{"formula": "HfO2", "sg": "Pca21", "case": "In on Hf's site, charge 0, spin 1/2, about C1 symmetry, nucleus: O with 3 Hf at 2.05 to 2.15 Å, 4.92 Å from the atom with the most spin", "xc": "r2SCAN on HSE06 geometries", "remark": "a lower, rearranged state exists; the electron may be partly the host's own; in a test radical the isotropic part was over 25% off the all-electron value", "isotropic ¹⁷O hyperfine constant A_iso [MHz]": -5.70, "anisotropic ¹⁷O hyperfine coupling constant b (A∥ = a + 2b) [MHz]": -6.27}
{"formula": "monoclinic ZrO2", "sg": "No. 14", "case": "Si–O defect pair (Si_Zr–O_i), charge -1, spin 1/2, about C1 symmetry, nucleus: O with 3 Zr at 2.01 to 2.16 Å and 1 O at 2.29 Å, 2.29 Å from the atom with the most spin", "xc": "DD-PBE0 on HSE06 geometries", "remark": "this charge is never the stable one", "isotropic ¹⁷O hyperfine constant A_iso [MHz]": -4.88, "anisotropic ¹⁷O hyperfine coupling constant b (A∥ = a + 2b) [MHz]": -5.07, "¹⁷O quadrupolar coupling constant C_Q [MHz]": 2.54, "Voronoi spin population of the atom [electrons]": 0.027}
{"formula": "corundum (Al2O3)", "case": "Ca–Cu defect pair (Ca_Al–Cu_i), charge -1, spin 1/2, about C3 symmetry, nucleus: O with 4 Al at 1.85 to 1.99 Å, 3.45 Å from the atom with the most spin, mean of 3 alike", "xc": "r2SCAN on HSE06 geometries", "remark": "this charge is never the stable one; in a test radical the isotropic part was over 25% off the all-electron value", "isotropic ¹⁷O hyperfine constant A_iso [MHz]": -7.32, "anisotropic ¹⁷O hyperfine coupling constant b (A∥ = a + 2b) [MHz]": -0.45}